optB88-vdW//rev-vdW-DF2 run on reaction Rh(CH2CHCHCH2)(Cp)* + O* → Rh(CH2CHCHCH2)* + cyclo[CH(O)CHCHCHCH]* on Rh(111) (remark: the same calculation in rev-vdW-DF2 missed its lab check; a lower path, on which other bonds change too, may exist; only an estimate, as no saddle converged) finished: activation barrier from the separately adsorbed reactants = 1.50 eV
rev-vdW-DF2 run on MoCl₅* + Si* -> MoCl₄* + SiCl* on Mo (321) (remark: this method missed its lab check; the barrier may be far too high, as the path may not begin at the reactant's lowest pose; only an estimate, as no saddle converged) finished: activation barrier from the separately adsorbed reactants = 2.10 eV
optB88-vdW//rev-vdW-DF2 run on CH₂C(C)C(C)CHO* + O* -> CH₂C(C)C(C)CO* + OH* on Ru (0001) (remark: the same calculation in rev-vdW-DF2 missed its lab check) finished: activation barrier from the separately adsorbed reactants = 1.79 eV